At the PET-MAD-S 1.6+D3(BJ) (machine-learned potential) level, As₂In₃P [P3m1] shows a ΔH_f of -0.36 eV atom⁻¹.
At the GGA-PBEsol level, palladium dioxide [I4₁/amd] (remark: doubtful: it includes the strain energy of another functional's geometry) shows a ΔH_f of -0.20 eV atom⁻¹.
According to GGA-PBE, Fe₃GaP [Pm3̄m] has a ΔH_f of 0.22 eV atom⁻¹.
According to MACE-MPA-0+D3(BJ) (machine-learned potential), LaSc2RuO6 [R3] has a ΔH_f of -2.90 eV atom⁻¹.
According to DFT-LDA, TiHf2Si6 [C222] has a ΔH_f of -0.59 eV atom⁻¹.
At the revTPSS level, AlTaO4 [P2/c] (remark: doubtful: it includes the strain energy of another functional's geometry) shows a ΔH_f of -2.91 eV atom⁻¹.
According to GGA-PBEsol, lithium hexafluoroarsenate [R3̄] has a ΔH_f of -2.41 eV atom⁻¹.
According to SCAN, In₃Ru [P4₂/mnm] (remark: doubtful: it includes the strain energy of another functional's geometry) has a ΔH_f of -0.26 eV atom⁻¹.
According to PBE+U, CrF₆FeRb [Imma] has a ΔH_f of -2.95 eV atom⁻¹.
At the vdW-DF level, O₆RuSr₂Zr [I4/m] shows a ΔH_f of -2.85 eV atom⁻¹.
At the GGA-PBE level, B₂CeIr₃ [P6/mmm] (remark: doubtful: it includes the strain energy of another functional's geometry) shows a ΔH_f of -0.64 eV atom⁻¹.
At the GGA-PBE level, N₂NbTa [Cm] shows a ΔH_f of -1.17 eV atom⁻¹.